Compound	Symmetry	Theory	Result
Sc3Rh2Si4	Pnma, orthorhombic	r2SCAN	mean Bader atomic volume of scandium 11.0 Å3; mean Bader atomic volume of rhodium 21.0 Å3; mean Bader atomic volume of silicon 17.9 Å3
Tm4Mn4Sn7	I4/mmm, tetragonal	r2SCAN	mean Bader atomic volume of thulium 17.4 Å3; mean Bader atomic volume of manganese 14.9 Å3; mean Bader atomic volume of tin 29.0 Å3
Fr2NaInSb2	Ibam, orthorhombic	r2SCAN+rVV10	mean Bader atomic volume of francium 47.5 Å3; mean Bader atomic volume of sodium 10.8 Å3; mean Bader atomic volume of indium 25.5 Å3; mean Bader atomic volume of antimony 52.9 Å3
Ba3LaY2Cu6O14	Fmm2, orthorhombic	r2SCAN	mean Bader atomic volume of barium 21.9 Å3; mean Bader atomic volume of lanthanum 18.6 Å3; mean Bader atomic volume of yttrium 11.9 Å3; mean Bader atomic volume of copper 10.5 Å3; mean Bader atomic volume of oxygen 12.1 Å3
ScZr2Rh	Immm	r2SCAN	mean Bader atomic volume of scandium 12.4 Å3; mean Bader atomic volume of zirconium 20.2 Å3; mean Bader atomic volume of rhodium 28.6 Å3
Mg5Zn3	I4/mmm, tetragonal	r2SCAN	mean Bader atomic volume of magnesium 9.1 Å3; mean Bader atomic volume of zinc 34.5 Å3
RhPd2Pt5	Fmmm, orthorhombic	r2SCAN	mean Bader atomic volume of rhodium 13.6 Å3; mean Bader atomic volume of palladium 13.8 Å3; mean Bader atomic volume of platinum 15.9 Å3
In2Sn	C2/m, monoclinic	r2SCAN	mean Bader atomic volume of indium 26.5 Å3; mean Bader atomic volume of tin 29.0 Å3
VRu3Si	Cmcm, orthorhombic	r2SCAN	mean Bader atomic volume of vanadium 8.4 Å3; mean Bader atomic volume of ruthenium 15.5 Å3; mean Bader atomic volume of silicon 10.4 Å3
Sc3PtSi3	C2/m, monoclinic	r2SCAN	mean Bader atomic volume of scandium 11.5 Å3; mean Bader atomic volume of platinum 24.5 Å3; mean Bader atomic volume of silicon 21.3 Å3
La2AgAuSi2	P-6m2	r2SCAN	mean Bader atomic volume of lanthanum 22.3 Å3; mean Bader atomic volume of silver 23.1 Å3; mean Bader atomic volume of gold 26.6 Å3; mean Bader atomic volume of silicon 23.5 Å3
AgGa2Al5	I4/mmm	r2SCAN	mean Bader atomic volume of silver 20.2 Å3; mean Bader atomic volume of gallium 19.3 Å3; mean Bader atomic volume of aluminum 14.4 Å3
Y2ZrO5	Pnma	r2SCAN	mean Bader atomic volume of yttrium 11.8 Å3; mean Bader atomic volume of zirconium 9.8 Å3; mean Bader atomic volume of oxygen 12.2 Å3
Ba2PdInO6	Fm-3m, cubic	r2SCAN	mean Bader atomic volume of barium 21.7 Å3; mean Bader atomic volume of palladium 10.2 Å3; mean Bader atomic volume of indium 10.7 Å3; mean Bader atomic volume of oxygen 12.5 Å3
ScPdAl4	Cmcm, orthorhombic	r2SCAN	mean Bader atomic volume of scandium 12.4 Å3; mean Bader atomic volume of palladium 32.0 Å3; mean Bader atomic volume of aluminum 14.7 Å3
Y2Cu2O5	Pnma, orthorhombic	r2SCAN	mean Bader atomic volume of yttrium 12.3 Å3; mean Bader atomic volume of copper 14.1 Å3; mean Bader atomic volume of oxygen 14.2 Å3
Li5AmO5	C2/m, monoclinic	r2SCAN	mean Bader atomic volume of lithium 3.3 Å3; mean Bader atomic volume of americium 14.0 Å3; mean Bader atomic volume of oxygen 17.4 Å3
Ca2Pt3Al4Ge	P-4m2, tetragonal	r2SCAN	mean Bader atomic volume of calcium 13.7 Å3; mean Bader atomic volume of platinum 35.1 Å3; mean Bader atomic volume of aluminum 7.9 Å3; mean Bader atomic volume of germanium 25.0 Å3
Li4Rh2TlIn	P-4m2	r2SCAN	mean Bader atomic volume of lithium 3.5 Å3; mean Bader atomic volume of rhodium 28.4 Å3; mean Bader atomic volume of thallium 28.6 Å3; mean Bader atomic volume of indium 25.3 Å3
KCuTeSe3	P21/m, monoclinic	r2SCAN+rVV10	mean Bader atomic volume of potassium 21.2 Å3; mean Bader atomic volume of copper 13.8 Å3; mean Bader atomic volume of tellurium 22.1 Å3; mean Bader atomic volume of selenium 33.3 Å3
C10H4N2S4	P21/c, monoclinic	r2SCAN+rVV10	mean Bader atomic volume of carbon 10.8 Å3; mean Bader atomic volume of hydrogen 5.9 Å3; mean Bader atomic volume of nitrogen 21.3 Å3; mean Bader atomic volume of sulfur 23.0 Å3
AgMg2GaTe4	I-42m, tetragonal	r2SCAN+rVV10	mean Bader atomic volume of silver 25.8 Å3; mean Bader atomic volume of magnesium 7.6 Å3; mean Bader atomic volume of gallium 17.9 Å3; mean Bader atomic volume of tellurium 48.8 Å3
alpha-silver(II) sulphate	C2/c, monoclinic	r2SCAN	mean Bader atomic volume of silver 17.1 Å3; mean Bader atomic volume of sulfur 3.5 Å3; mean Bader atomic volume of oxygen 14.5 Å3
perovskite cupric selenite	-	r2SCAN	mean Bader atomic volume of copper 10.0 Å3; mean Bader atomic volume of selenium 12.6 Å3; mean Bader atomic volume of oxygen 12.1 Å3
bismuth monophosphide (BiP)	C2/m, monoclinic	r2SCAN+rVV10	mean Bader atomic volume of bismuth 32.5 Å3; mean Bader atomic volume of phosphorus 23.6 Å3
Pb2HgO2(SO4)	P-1, triclinic	r2SCAN+rVV10	mean Bader atomic volume of lead 23.4 Å3; mean Bader atomic volume of mercury 21.9 Å3; mean Bader atomic volume of sulfur 3.5 Å3; mean Bader atomic volume of oxygen 14.6 Å3
Pd9AgSb2	P4/mmm, tetragonal	r2SCAN	mean Bader atomic volume of palladium 15.8 Å3; mean Bader atomic volume of silver 15.4 Å3; mean Bader atomic volume of antimony 16.8 Å3
Rh3Pd2Ga3	Immm	r2SCAN	mean Bader atomic volume of rhodium 16.3 Å3; mean Bader atomic volume of palladium 15.3 Å3; mean Bader atomic volume of gallium 10.8 Å3
Ni5HfO4(BO3)2	Pnma, orthorhombic	r2SCAN+U	mean Bader atomic volume of nickel 8.8 Å3; mean Bader atomic volume of hafnium 9.7 Å3; mean Bader atomic volume of boron 1.6 Å3; mean Bader atomic volume of oxygen 11.9 Å3
Nb2Ni2Pt	P4/mbm, tetragonal	r2SCAN	mean Bader atomic volume of niobium 12.9 Å3; mean Bader atomic volume of nickel 12.8 Å3; mean Bader atomic volume of platinum 20.3 Å3
FeCrO4F	C2/c, monoclinic	r2SCAN+U	mean Bader atomic volume of iron 7.4 Å3; mean Bader atomic volume of chromium 7.1 Å3; mean Bader atomic volume of oxygen 15.8 Å3; mean Bader atomic volume of fluorine 14.7 Å3
Rb4Pu3HfSe8	R-3m, rhombohedral	r2SCAN+rVV10	mean Bader atomic volume of rubidium 28.4 Å3; mean Bader atomic volume of plutonium 22.4 Å3; mean Bader atomic volume of hafnium 14.1 Å3; mean Bader atomic volume of selenium 36.8 Å3